First-principles data

Within r²SCAN + a Boltzmann size-effect model, MoIr3 (#194) ((10-11) top surface, current in that plane and perpendicular to [-12-10], single crystal with fully diffuse surfaces) (remark: not checked against measurements; its bulk resistivity comes from a calculation that missed its lab check) is found to have a film resistivity ρ at t = 5 nm, T = 295 K of 27.7 μΩ·cm, a film resistivity ρ at t = 10 nm, T = 295 K of 21.0 μΩ·cm and a film resistivity ρ at t = 20 nm, T = 295 K of 17.6 μΩ·cm.
Within DFT-HSE06, an O vacancy with added H near the interface of Al2O3 on GaN(0001) (0.8 Å into the amorphous Al2O3 from interface 1, the Ga face, (0001), of GaN against Al2O3) (remark: one site in one model; the passivant doesn't stay bonded at the defect; includes a wider rearrangement of the stack; its depth differs with its charge; this method missed its lab check) is found to have a defect transition level (+3/+1) above EV of GaN of 1.48 eV.